First-principles data

We ran GGA-PBEsol on c-zirconium(IV) nitride (carriers: holes, per-atom: 0.1) and found that its SC transition temperature (hole-doped, 0.1 h⁺/atom) is 6.6 K, its critical temperature for superconductivity in anisotropic theory under p-type doping of 0.1 holes per atom is 6.9 K, its electron-phonon coupling constant λ at a doping of 0.1 holes per atom is 0.58 and its ħω_log at a doping level of 0.1 holes per atom is 32.1 meV.
When rhombohedral Sr₄SnTe₅ [#166] (carriers: holes, per-atom: 0.1) is calculated with GGA-PBEsol, the SC transition temperature (hole-doped, 0.1 h⁺/atom) is 10.2 K, the critical temperature for superconductivity in anisotropic theory under p-type doping of 0.1 holes per atom is 12.4 K, the electron-phonon coupling constant λ at a doping of 0.1 holes per atom is 1.80 and the ħω_log at a doping level of 0.1 holes per atom is 5.9 meV.